Rb2MnBr4 (Fmmm) by r2SCAN → net spin moment 0.00 μ_B/atom
Cu5Si (pentacopper silicide) (C2/m) by r2SCAN → enthalpy of formation -0.04 eV/atom